Computed values

When the $\mathrm{Cl_{C}}$ defect in Ti$_3$CN$_2$ (space group P2$_1$/m) (1-in-4 replacement) is calculated with r2SCAN, the D(E) averaged from about 0.4 eV below to about 0.4 eV above E$_F$ is 0.371 states/eV per atom.

We ran HSEsol on Sn$_4$ZnCu$_3$Sr$_2$ (space group P-4m2) and found that its D(E) averaged from about 0.4 eV below to about 0.4 eV above E$_F$ is 0.298 states/eV per atom.